Q: What does ωB97M-V/SMD//B3LYP-D4 give for the third transition state in the aqueous cleavage of the Si-Si bond of SiF3-SiF3 (a cluster model of silicon) by OH⁻ (3 further explicit waters, etchant at 1 mol/L, associative path; at this point: Si-O forms) (remark: the vibrations don't confirm a saddle)?
A: The intrinsic atomic orbital charge on the central Si is 2.10 e, the intrinsic atomic orbital charge on the leaving Si is 0.96 e and the Si-O Wiberg bond order (forming bond) is 0.08.

Task: estimate the ωB97M-V/SMD//B3LYP-D4 result for the second reaction intermediate of Si-Ge bond breaking in the wet etching of SiGe by aqueous NH₂O⁻ (cluster model SiH(OH)₂-GeH₃) (3 further explicit waters, etchant at 1 mol/L, associative path; at this point: with the bond broken and a new group on the center).
Answer: intrinsic atomic orbital charge on the central Si 1.66 e and intrinsic atomic orbital charge on the leaving Ge -0.38 e

Q: What does ωB97M-V/SMD//B3LYP-D4 give for the third transition state in the aqueous cleavage of the Si-Si bond of Si(SiH3)(OH)2-SiH3 (a cluster model of silicon) by F⁻ (no further explicit waters, etchant at 1 mol/L, associative path; at this point: H transfer)?
A: The intrinsic atomic orbital charge on the central Si is 1.59 e and the intrinsic atomic orbital charge on the leaving Si is -0.08 e.